First-principles data

[LAK on r2SCAN geometries] low-density non-crystalline InGaZnO4 (mass density 5.24 g/cm³), In atom (neighbours O at 2.05, 2.09, 2.10 and 2.16 Å; H at 1.97 Å; nearest metal Ga at 2.94 Å; 1.97 Å from the defect) at an O vacancy holding one H (charge 0; as H on metal; the missing O was bonded to 1 Ga and 2 Zn; nearest metals Ga at 1.7 Å, Zn at 1.8 Å, Zn at 1.8 Å, In at 3.1 Å and Zn at 3.5 Å) (remark: not checked against measurements; a learned potential made the glass; it may ionize in a larger cell; the isotropic part lacks core polarization; this form is never the stable one in HSE06): isotropic ¹¹⁵In hyperfine coupling = 407 MHz, principal ¹¹⁵In hyperfine value (smallest in size) = 384 MHz, principal ¹¹⁵In hyperfine value (middle in size) = 386 MHz, principal ¹¹⁵In hyperfine value (largest in size) = 452 MHz